DFT results

[LDA] ordered Ge₀.₅Si₂.₅N₄ in Pm, no. 6, neutral nitrogen monovacancy (site 5 of 8), 28-site supercell (remark: doubtful): calculated largest Eg near the Fermi energy = 1.028 eV